Computed values

[r2SCAN meta-GGA] amorphous multicomponent oxide with In, Ga and Zn cations in a mole ratio of 1:4:1, O atom (bonded to 2 Ga and 1 Zn; 2.67 Å from the defect) at an O vacancy holding one H (charge -1; as H on metal; the missing O was bonded to 1 In, 1 Ga and 1 Zn; nearest metals Ga at 1.5 Å, In at 1.8 Å, Zn at 2.3 Å, In at 3.4 Å and Ga at 3.6 Å) (remark: not checked against measurements; a learned potential made the glass; metals trap two of the electrons, and in HSE06 such forms are almost never as stable as charge +1; without the cell's charged background, about 0.2 eV higher per unit of positive charge; with the core hole its sign may differ): initial-state O 1s binding-energy shift (relative to its element's mean in the defect-free film) = -0.17 eV, initial-state O 1s binding-energy shift (relative to the same atom without the defect) = -0.14 eV